Computed values

[DD-PBE0 on HSE06 geometries] monoclinic HfO2 in P21/c, In on Hf's site next to a vacancy of O, charge +2, spin 1/2, on the O site with 3 Hf at a mean 2.08 Å, about C1 symmetry, nucleus: Hf with 7 O at 2.04 to 2.26 Å, 4.56 Å from the atom with the most spin: Voronoi spin population of the atom = 0.003 electrons